Calculated properties

When the (100) surface of α-CdSO4 [Pmn21] (6.6 Å film) is calculated with PBE+D3(BJ), the IP is 7.36 eV. When substitutional vanadium on the Sn site in SnPtS₂Se₂ [P3m1] (1 of 4 replaced) is calculated with PBE (remark: doubtful: the moment doesn't fit the electron count, so bands are partly filled on this k-mesh), the M_tot per cell is 0.664 μB and the maximum spin magnetic moment on a single atom is 0.888 μB. We ran PET-OMAD-S (machine-learned potential) on ordered PdPtCd₄Mg₀.₅Zn₁.₅ [Fmm2] and found that its V/N is 17.0 A^3/atom. When the rutile-type ZrO₂ (0 0 1) surface (8.1 Å thick film) is calculated with SevenNet-l3i5 (machine-learned potential), the γ_surf is 1.70 J/m^2. In experiments on ZrO2 (monoclinic, P21/c), the mean surface energy is 1.9 J/m² (surface enthalpy, derived from experimental data). When a sheet of ordered Cd₀.₅Zn₀.₅Cl₂ [C2/m] (1 ML) is calculated with PBE+D3(BJ), the IP is 7.82 eV. We ran PBEsol on substitutional Pb on the Al site (PbAl) in zincblende AlP (1 of 16 replaced) and found that its substitution energy E_sub is 2.54 eV. We ran WC on ZrGa2-type TiAl₂ and found that its average DOS within approximately ±0.2 eV of the Fermi level is 0.440 states/eV per atom. When the (1 1 0) surface plane of Fe₂CoNi intermetallic [P4/mmm] (8.1 Å thick film) is calculated with LDA, the work function is 5.10 eV. We ran TPSS on S substituting for Br in KBr [R-3m] (under -2.4% of biaxial strain in the (111) plane, 1 in 16) (remark: doubtful: the cell isn't fully relaxed) and found that its computed widest band gap in the vicinity of the Fermi level is 3.470 eV and its computed energy gap between occupied and unoccupied states is 0.533 eV. Experimentally, undoped KBr (Fm-3m) has a band gap of 7.4 eV. We ran PBEsol on a (11-20) film of MnSb (about 8 Å thick, with Ni for the outermost Mn) and found that its computed bandgap is 0.00 eV. We ran PBEsol on a neutral S vacancy (VS) in ordered CdSe₀.₅S₀.₅ [P4̄m2] (32-site supercell, all Δμ = 0 relative to the elemental phases) and found that its defect formation energy is 2.75 eV. We ran PBE on the rocksalt BaSe (0 0 1) surface [Fm3̄m] (10.0 Å thick film) and found that its IP is 4.23 eV. Experimentally, BaSe (cubic, Fm-3m) has an ionisation energy of 4.7 eV (298 K, photoelectric threshold). When the FeSi-type RuSi (0 0 1) surface (7.0 Å thick film) is calculated with PBE, the work function is 4.69 eV. We ran PBEsol on the ordered Zr₀.₅Ti₀.₅Si₂ (1 1 0) surface [F222] (4.2 Å thick film) and found that its work function is 3.66 eV. We ran r2SCAN on substitutional Au on the Os site (AuOs) in CsCl-type TiOs (1 of 16 replaced) and found that its average DOS within approximately ±0.4 eV of the Fermi level is 0.315 states/eV per atom. We ran PBE on Na₂AgCuI₄ (sodium silver copper iodide) [P4̄2m] and found that its mass density is 3.944 g cm⁻³, its nearest-neighbor distance averaged over all atoms is 2.792 Å, its cell parameter a is 6.646 Å, its c-axis lattice parameter is 6.911 Å, its average nearest-neighbor distance around Na (CN = 4) is 3.075 Å and its average nearest-neighbor distance around Ag (CN = 4) is 2.894 Å.